Calculated properties

La2Pd2O3N in Fmmm
functional: r2SCAN+rVV10
density of states within about 0.2 eV of the Fermi level: 0.203 states/eV per atom

CaZn2GaAl in Imm2, on the lattice of LaZn2GaAl
functional: rMS-RPBEl
density of states within about 0.2 eV of the Fermi level: 0.318 states/eV per atom

CaLiLuIn in F-43m
functional: HSE12s+SOC
density of states within about 0.2 eV of the Fermi level: 0.511 states/eV per atom
mean Fermi velocity: 4.783 10⁵ m/s
shear modulus (Hill average): 30.01 GPa
Young's modulus (Hill average): 71.88 GPa
elastic constant C11: 65.15 GPa
elastic constant C12: 26.89 GPa

YFe$_{2}$S$_{3}$ in P-3m1
functional: DFT (PBEsol)
remark: not the ground state
density of states within about 0.2 eV of the Fermi level: 1.165 states/eV per atom
spin polarisation near the Fermi level: -87.61 %
shear modulus (Hill average): 30.73 GPa
Young's modulus (Hill average): 82.87 GPa
elastic constant C11: 129.8 GPa
elastic constant C12: 67.87 GPa

NiAg$_{3}$ in I4/mmm
functional: TM
density of states within about 0.2 eV of the Fermi level: 0.493 states/eV per atom
mean Fermi velocity: 5.672 10⁵ m/s

Au$_{2}$AgNiIn$_{2}$ in C2, +3% biaxial strain in the (010) plane, other dimensions held
functional: DFT-LDA
density of states within about 0.2 eV of the Fermi level: 0.456 states/eV per atom

CsCdBi in P4/nmm
functional: r2SCAN+SOC
density of states within about 0.2 eV of the Fermi level: 0.129 states/eV per atom

NiAs-type scandium monotelluride
functional: r2SCAN+SOC
density of states within about 0.2 eV of the Fermi level: 0.716 states/eV per atom
mean Fermi velocity: 3.585 10⁵ m/s

IrPt$_{2}$Al$_{2}$ in P-3m1, at 20 GPa
functional: HSE06 hybrid DFT
density of states within about 0.2 eV of the Fermi level: 0.185 states/eV per atom

LaPt$_{3}$Cu$_{2}$ in P6/mmm
functional: DFT-LDA
density of states within about 0.2 eV of the Fermi level: 0.483 states/eV per atom

YZrAs in P4/nmm
functional: SCAN
density of states within about 0.2 eV of the Fermi level: 0.826 states/eV per atom

Ga$_{2}$Al$_{2}$N$_{3}$As in P3m1, at 20 GPa
functional: WC
density of states within about 0.2 eV of the Fermi level: 0.176 states/eV per atom

InAgSn$_{8}$ in C222
functional: DFT (PBEsol)
density of states within about 0.2 eV of the Fermi level: 0.488 states/eV per atom

CoAuSn$_{2}$ in P-3m1
functional: r2SCAN meta-GGA
density of states within about 0.2 eV of the Fermi level: 0.526 states/eV per atom
mean Fermi velocity: 6.544 10⁵ m/s
Drude plasma energy (mean over directions): 5.921 eV
Drude plasma energy (in the basal plane): 6.775 eV
Drude plasma energy (along c): 3.654 eV
resistivity times mean free path, ρλ (mean over directions): 10.31 10⁻¹⁶ Ω m²

V$_{2}$MoAl in Ama2
functional: optPBE-vdW
density of states within about 0.2 eV of the Fermi level: 1.349 states/eV per atom

hcp Cd in P63/mmc, -1.5% uniaxial strain along [11-20]
functional: DFT (PBEsol)
density of states within about 0.2 eV of the Fermi level: 0.284 states/eV per atom
Drude plasma energy (mean over directions): 8.075 eV
resistivity times mean free path, ρλ (mean over directions): 11.43 10⁻¹⁶ Ω m²
uniaxial stress, positive in tension: -0.826 GPa